{"formula": "orthorhombic Ir₂Ni", "sg": "Cmcm, No. 63", "xc": "DFT-r2SCAN", "electronic DOS in a window of about ±0.2 eV centered on the Fermi energy [states/eV per atom]": 1.111, "Hill shear modulus [GPa]": 162.6, "Hill Young's modulus EH [GPa]": 418.2, "ν_VRH": 0.286, "aggregate compressional wave velocity VP [km s⁻¹]": 5.378, "vt (polycrystal) [km s⁻¹]": 2.945}
{"formula": "tetragonal Al₂Co₃Nb", "sg": "P4/mmm, No. 123", "xc": "HISS", "electronic DOS in a window of about ±0.2 eV centered on the Fermi energy [states/eV per atom]": 0.315}
{"formula": "orthorhombic Co₂Fe₃MnNi₂", "sg": "Amm2, No. 38", "case": "pressurized to 5 GPa", "xc": "DFT-PBEsol", "remark": "doubtful", "electronic DOS in a window of about ±0.2 eV centered on the Fermi energy [states/eV per atom]": 1.088, "spin polarisation near the Fermi level [%]": 4.93, "largest local magnetic moment (spin contribution) [μB]": 2.266}
{"formula": "RuPd2Si4", "sg": "R-3m", "xc": "SG4", "electronic DOS in a window of about ±0.2 eV centered on the Fermi energy [states/eV per atom]": 0.376}
{"formula": "cubic AgRu", "sg": "Pm3̄m, No. 221", "xc": "MS2", "electronic DOS in a window of about ±0.2 eV centered on the Fermi energy [states/eV per atom]": 1.419, "average electron speed at the Fermi level [10⁵ m/s]": 3.765}
{"formula": "CuAl2-type AgIn₂", "xc": "HSE12s", "electronic DOS in a window of about ±0.2 eV centered on the Fermi energy [states/eV per atom]": 0.330}
{"formula": "cubic AlO₃Sr", "sg": "Pm3̄m, No. 221", "xc": "SCAN", "electronic DOS in a window of about ±0.2 eV centered on the Fermi energy [states/eV per atom]": 0.740}
{"formula": "rhombohedral Al₄NiPt₂", "sg": "R3̄m, No. 166", "xc": "LAK", "electronic DOS in a window of about ±0.2 eV centered on the Fermi energy [states/eV per atom]": 0.404}